First-principles data

Ti4MnIr, (110) film, about 8 Å thick, with Pt for the outermost Ir | DFT-PBEsol | mean NN distance 2.510 angstrom | vertical distance between the top and bottom atoms 6.462 angstrom | dNN between a substituted site and the rest of the film 2.608 angstrom
Cr₃N₂, (0001) surface slab, around 7 angstroms thick, outermost nitrogen swapped out for carbon | DFT-PBEsol | mean NN distance 1.864 angstrom | vertical distance between the top and bottom atoms 6.591 angstrom | dNN between a substituted site and the rest of the film 1.838 angstrom
Cd₄SnS₅ (0 0 1) (space group I4/mmm, no. 139), 13.6 Å thick film | DFT-r2SCAN | mean NN distance 2.676 angstrom | height difference between the highest and lowest nuclei in the film 11.14 angstrom | minimum nearest-neighbour distance 2.635 angstrom
Hf₅Zn (1 1 0) (space group P4/mmm, no. 123), 6.7 Å thick film | DFT-r2SCAN | mean NN distance 2.893 angstrom | height difference between the highest and lowest nuclei in the film 4.773 angstrom | minimum nearest-neighbour distance 2.763 angstrom